Computed values

crystal & symmetry & functional & calculated bandgap difference (lowest direct − fundamental, DD-RSH-CAM) [eV] \\
\hline
Zn3TeS2 & Cc & DD-RSH-CAM with spin-orbit coupling & 0.00 \\
HfCa6O8 & Fm-3m & DD-RSH-CAM with spin-orbit coupling & 0.00 \\
silver metagermanate & P212121 & DD-RSH-CAM with spin-orbit coupling & 0.00 \\
silver zinc tin sulfide & I-4 & DD-RSH-CAM with spin-orbit coupling & 0.00 \\
Bi2Ba3O8 & R-3m & DD-RSH-CAM with spin-orbit coupling & 0.00 \\
yttrium(III) selenide & Fddd & DD-RSH-CAM with spin-orbit coupling & 0.04 \\
Ga8Te12S3 & C2/c & DD-RSH-CAM with spin-orbit coupling & 0.00 \\
Hg3Mg8PbS12 & P1 & DD-RSH-CAM with spin-orbit coupling & 0.35 \\
BeTe & F-43m & DD-RSH-CAM with spin-orbit coupling & 1.77 \\
Ga4CdAs4Se & R3m & DD-RSH-CAM with spin-orbit coupling & 0.00 \\
perovskite calcium hafnate & - & DD-RSH-CAM with spin-orbit coupling & 0.00 \\
calcium pyrovanadate & P-1 & DD-RSH-CAM & 0.04 \\